rock-salt magnesium selenide (Fm-3m), uniaxial strain ε = -1.5% along [111]; PET-MAD-S 1.6 (machine-learned potential); strain energy Es 1.756 meV atom⁻¹; σ_uniaxial (tensile > 0) -1.805 GPa
Mg2Hg2Se3Te (R3m), +2% biaxial strain in the (11-20) plane; vdW-DF3-opt2; strain energy Es 4.719 meV atom⁻¹; ⟨σ∥⟩ (tension positive) 1.293 GPa
Cs2MoO2S2 (C2/c), under biaxial strain of -1.2% in the (001) plane; r²SCAN+D3(BJ); strain energy Es 0.998 meV atom⁻¹; ⟨σ∥⟩ (tension positive) -0.489 GPa
MgCd2Te3 (Cmc2_1), uniaxial ε_[001] = -2.25%, ε⊥ = 0; r²SCAN+D3(BJ); strain energy Es 3.830 meV atom⁻¹; σ_uniaxial (tensile > 0) -1.607 GPa
Ni2SnSb (P-6m2), under biaxial strain of +1.2% in the (0001) plane; MACE-MPA-0 (machine-learned potential); strain energy Es 3.146 meV atom⁻¹; ⟨σ∥⟩ (tension positive) 2.350 GPa
hexagonal lanthana, sheared by +1.2% between the [0001] and [11-20] axes; PET-MAD-S 1.6+D3(BJ) (machine-learned potential); strain energy Es 0.388 meV atom⁻¹; shearing stress (τ) 0.642 GPa
Hf2GaC (R-3m), uniaxial strain ε = +0.75% along [11-20]; SevenNet-l3i5 (machine-learned potential); strain energy Es 0.433 meV atom⁻¹; σ_uniaxial (tensile > 0) 1.125 GPa
Cd2HgSeTe2 (Cm), sheared by +3.38% between the [001] and [010] axes; r2SCAN meta-GGA; strain energy Es 2.421 meV atom⁻¹; shearing stress (τ) 0.693 GPa
KRbIn2As2O (Cm), +1.5% shear strain between [010] and [100]; SOGGA; strain energy Es 0.354 meV atom⁻¹; shearing stress (τ) 0.291 GPa
SrNiF6 (R-3m), -1.5% biaxial strain in the (11-20) plane; MACE-MPA-0+D3(BJ) (machine-learned potential); strain energy Es 1.817 meV atom⁻¹; ⟨σ∥⟩ (tension positive) -1.573 GPa
silica (C2), uniaxial strain ε = -0.75% along [100]; non-SCC DFTB (tight binding); strain energy Es 0.169 meV atom⁻¹; σ_uniaxial (tensile > 0) -0.441 GPa
LiThNSe (R-3m), sheared by +4.5% between the [11-20] and [1-100] axes; GGA-PBEsol; strain energy Es 5.061 meV atom⁻¹; shearing stress (τ) 1.937 GPa
Heusler TiCu2Al, under biaxial strain of +0.8% in the (001) plane; EAM (force field); strain energy Es -0.224 meV atom⁻¹; ⟨σ∥⟩ (tension positive) -0.264 GPa
CsYSnCl6 (P312), -2.25% biaxial strain in the (0001) plane; r2SCAN meta-GGA; strain energy Es 2.963 meV atom⁻¹; ⟨σ∥⟩ (tension positive) -0.558 GPa
GeBiTe3 (R-3), uniaxial strain ε = +4.5% along [1-100]; PET-OMat-S+D3(BJ) (machine-learned potential); strain energy Es 6.565 meV atom⁻¹; σ_uniaxial (tensile > 0) 1.351 GPa
AgAlTe2 (I-42d), -0.8% biaxial strain in the (110) plane; r²SCAN+D3(BJ); strain energy Es 0.949 meV atom⁻¹; ⟨σ∥⟩ (tension positive) -0.628 GPa